formula & symmetry & method & E$_{surf}$ [J/m2] \\
\hline
(012) C$_{6}$O$_{3}$N$_{6}$ surface & No. 4 & r2SCAN+rVV10 & 0.15 \\
(100) Ti$_{6}$TlBi surface & No. 200 & r2SCAN & 1.51 \\